First-principles data

formula	space group	method	EFG tensor eigenvalue Vzz for Na [×10²¹ V/m²]	Na quadrupolar asymmetry parameter ηQ	size of the Na NMR quadrupolar coupling CQ [MHz]	highest-frequency Na NQR line [MHz]	EFG tensor eigenvalue Vzz for Ga [×10²¹ V/m²]	Ga quadrupolar asymmetry parameter ηQ
NaGa3O2F6	P-3m1	r²SCAN	-0.71	0.00	1.78	0.891	-13.0	0.05